Simulation summary

r2SCAN gives Au_Ge in orthorhombic Cu2GeSe3 (1/5 substitution) a density of states within about 0.4 eV of the Fermi level of 0.317 states/eV per atom.

rVV10 predicts that a neutral S-on-Te antisite in ZrPtS3Te (space group P3m1) (24-atom cell, from the pure elements) has a formation energy of -0.52 eV.

vdW-DF2 predicts that a neutral Sc vacancy (14-fold site) in Sc3PdO (space group Cmcm) (30-atom cell) has a density of states within about 0.4 eV of the Fermi level of 0.865 states/eV per atom.

r2SCAN predicts that the (010) surface plane of Au2SnBi2 (space group No. 11) (8.6 Å thick film) has a work function of 4.18 eV.

HSE06 predicts that the (11-20) surface of In2Ga3AsSb4 (space group R3m) (8.8 Å film) has a calculated band gap of 1.30 eV.

SevenNet-0 (machine-learned potential) predicts that SrCu2O3 (space group No. 59) has a volume of 13.6 Å³/atom.

OFR2 predicts that neutral In_i in Mg2HfIn (space group No. 123) (periodic cell with 32 atoms) has a density of states within about 0.4 eV of the Fermi level of 0.387 states/eV per atom.

HSE06 gives Ti4AgAl5 (space group No. 123) a density of states within about 0.4 eV of the Fermi level of 0.472 states/eV per atom.

HSE06 predicts that a neutral B interstitial in Pt3Au (space group R-3m) (36-atom cell, Pt-rich) (remark: doubtful: it includes the strain energy of another functional's geometry) has a formation energy of -0.95 eV.

MACE-MPA-0 (machine-learned potential) predicts that CsKNa2Te2 (space group No. 11) has a shear modulus (Hill average) of 7.43 GPa, a Young's modulus (Hill average) of 19.35 GPa, a Poisson's ratio (Hill average) of 0.302, a longitudinal speed of sound in a polycrystal of 2.765 km/s, a transverse speed of sound in a polycrystal of 1.472 km/s and an elastic Debye temperature of 145.4 K.

HSE06 gives Fe6BSi2 (space group No. 157) a density of states within about 0.4 eV of the Fermi level of 0.271 states/eV per atom, a spin polarisation near the Fermi level of -46.42 % and a largest spin moment on one atom of 2.687 μB.

PBEsol gives Ba3FeRuZnO9 (space group No. 156) (remark: not the ground state) a formation energy of -1.91 eV/atom.

PBEsol gives Cd_Ag in Pd2Au5Ag (space group No. 55) (1/4 substitution) a density of states within about 0.4 eV of the Fermi level of 0.344 states/eV per atom.

PBEsol predicts that Te substituting for As (next to 4 In) in In3Ga2As2Sb3 (space group R3m) (1 in 8) (remark: doubtful) has a substitution energy of 0.17 eV.

r2SCAN gives the (010) surface plane of MgZn3SSe3 (space group No. 8) (4.0 Å thick film) a calculated smallest direct gap of 3.420 eV.

r2SCAN predicts that the (101) surface plane of RhIn2 (space group No. 140) (6.4 Å thick film) has a work function of 4.45 eV.

HSE06 predicts that the (10-10) surface plane of La2Fe3 (space group No. 164) (10.5 Å thick film) (remark: doubtful: it includes the strain energy of another functional's geometry) has a surface energy of 1.07 J/m2.

r2SCAN predicts that Sc6CoNiIn4 (space group No. 139) has a calculated band gap of 0.00 eV.

PBEsol gives a neutral Se vacancy (next to 4 Zn) in MgZnSe2 (space group Cm) (under +0.8% of biaxial strain in the (10-10) plane ({211} on the underlying cubic axes), 32-atom cell, from the pure elements) a formation energy of 3.55 eV.

HSE06 predicts that a neutral Li interstitial in TiSi3C4 (space group Amm2) (64-atom cell) has a calculated widest gap near the Fermi level of 2.333 eV and a calculated gap between filled and empty levels of 0.000 eV.

r2SCAN gives Ti substituting for Mo in Mo6BiSe8 (space group R-3) (1 in 12) a mean distance from the doped site to its 9 nearest neighbours of 2.749 Å.

DSH gives SrVSbO6 (space group No. 8) a calculated band gap of 4.62 eV.

r2SCAN predicts that CdZn3S4 (space group No. 8) has a volume of 21.0 Å³/atom.

LDA predicts that a two-dimensional structure of Bi2Sb2S3Se3 (remark: doubtful) has an electron affinity of 4.76 eV.